First-principles data

r2SCAN+rVV10 run on wurtzite GaN with Er on 8.33% of the cation sites, stress-free, one quasi-random Ga44Er4N48 cell finished: mean Bader charge on Ga atoms = 1.66 e, mean Bader charge on Er atoms = 1.93 e, mean Bader charge on N atoms = -1.68 e
r2SCAN+rVV10 run on layered hexagonal (held flat) GaN with Mg on 8.33% of the cation sites and Si on 8.33% of the cation sites, stress-free, one quasi-random Ga40Mg4Si4N48 cell finished: mean Bader charge on Ga atoms = 1.70 e, mean Bader charge on Mg atoms = 1.71 e, mean Bader charge on Si atoms = 3.12 e, mean Bader charge on N atoms = -1.82 e
r2SCAN+rVV10 run on h-BN-like GaN with 16.7% Y substitution on the cation sublattice, layers constrained to be planar, ε_xx = ε_yy = +1% referred to the wurtzite phase's (0001) plane, one SQS realization, Ga40Y8N48 finished: mean Bader charge on Ga atoms = 1.66 e, mean Bader charge on Y atoms = 1.99 e, mean Bader charge on N atoms = -1.72 e
r2SCAN+rVV10 run on rocksalt-structured GaN with 4.17% of its cation sites taken by Zn and 4.17% by Hf, σ = 0, single SQS configuration, Ga44Zn2Hf2N48 finished: mean Bader charge on Ga atoms = 1.75 e, mean Bader charge on Hf atoms = 2.46 e, mean Bader charge on Zn atoms = 1.21 e, mean Bader charge on N atoms = -1.76 e
r2SCAN+rVV10 run on wurtzite Ga0.75Sc0.25N with Y on 12.5% of the cation sites, stress-free, one quasi-random Ga30Sc12Y6N48 cell finished: mean Bader charge on Ga atoms = 1.63 e, mean Bader charge on Y atoms = 1.99 e, mean Bader charge on Sc atoms = 1.89 e, mean Bader charge on N atoms = -1.74 e
r2SCAN+rVV10 run on layered hexagonal (held flat) GaN with Gd on 16.7% of the cation sites, clamped to the wurtzite phase's (0001) plane at +1% biaxial strain, one quasi-random Ga40Gd8N48 cell finished: mean Bader charge on Ga atoms = 1.66 e, mean Bader charge on Gd atoms = 1.90 e, mean Bader charge on N atoms = -1.70 e
r2SCAN+rVV10 run on layered hexagonal (held flat) GaN with Zn on 6.25% of the cation sites and Mo on 2.08% of the cation sites, stress-free, one quasi-random Ga44Zn3MoN48 cell finished: mean Bader charge on Ga atoms = 1.70 e, mean Bader charge on Zn atoms = 1.14 e, mean Bader charge on Mo atoms = 2.28 e, mean Bader charge on N atoms = -1.68 e
r2SCAN+rVV10 run on wz-GaN:Ca,Ti with 16.7% Ca and 16.7% Ti as percentages of all cation sites, (0001) film, ε_xx = ε_yy = +2%, single SQS cell (Ga32Ca8Ti8N48) finished: mean Bader charge on Ga atoms = 1.63 e, mean Bader charge on Ca atoms = 1.46 e, mean Bader charge on Ti atoms = 2.03 e, mean Bader charge on N atoms = -1.67 e
r2SCAN+rVV10 run on layered hexagonal (held flat) GaN with Zn on 8.33% of the cation sites and Ti on 8.33% of the cation sites, stress-free, one quasi-random Ga40Zn4Ti4N48 cell finished: mean Bader charge on Ga atoms = 1.70 e, mean Bader charge on Zn atoms = 1.14 e, mean Bader charge on Ti atoms = 2.07 e, mean Bader charge on N atoms = -1.69 e
r2SCAN+rVV10 run on cubic rocksalt (B1) GaN with 33.3% indium substitution on the cation sublattice, σ = 0, single SQS configuration, Ga32In16N48 finished: mean Bader charge on Ga atoms = 1.68 e, mean Bader charge on In atoms = 1.68 e, mean Bader charge on N atoms = -1.68 e
r2SCAN+rVV10 run on Ge-doped rocksalt GaN with Ge on 18.8% of cation sites and charge-compensating cation vacancies on 6.25%, σ = 0, single SQS configuration, Ga36Ge9N48 finished: mean Bader charge on Ga atoms = 1.76 e, mean Bader charge on Ge atoms = 2.13 e, mean Bader charge on N atoms = -1.72 e
r2SCAN+rVV10 run on wz-GaN with a cation-site Nd concentration of 33.3%, σ = 0, single SQS configuration, Ga32Nd16N48 finished: mean Bader charge on Ga atoms = 1.60 e, mean Bader charge on Nd atoms = 1.86 e, mean Bader charge on N atoms = -1.69 e
r2SCAN+rVV10 run on cubic rocksalt (B1) GaN with 16.7% ytterbium substitution on the cation sublattice, σ = 0, single SQS configuration, Ga40Yb8N48 finished: mean Bader charge on Ga atoms = 1.70 e, mean Bader charge on Yb atoms = 1.98 e, mean Bader charge on N atoms = -1.75 e
r2SCAN+rVV10 run on wz-GaN:Ca,Ta with 8.33% Ca and 4.17% Ta as percentages of all cation sites, σ = 0, single SQS configuration, Ga42Ca4Ta2N48 finished: mean Bader charge on Ga atoms = 1.65 e, mean Bader charge on Ca atoms = 1.45 e, mean Bader charge on Ta atoms = 2.49 e, mean Bader charge on N atoms = -1.67 e
r2SCAN+rVV10 run on rocksalt-structured GaN with 33.3% of its cation sites taken by Ca and 16.7% by Ta, σ = 0, single SQS configuration, Ga24Ca16Ta8N48 finished: mean Bader charge on Ga atoms = 1.60 e, mean Bader charge on Ta atoms = 2.56 e, mean Bader charge on Ca atoms = 1.45 e, mean Bader charge on N atoms = -1.71 e
r2SCAN+rVV10 run on Sc-doped zinc-blende GaN (16.7% of cations replaced), σ = 0, single SQS configuration, Ga40Sc8N48 finished: mean Bader charge on Ga atoms = 1.64 e, mean Bader charge on Sc atoms = 1.88 e, mean Bader charge on N atoms = -1.68 e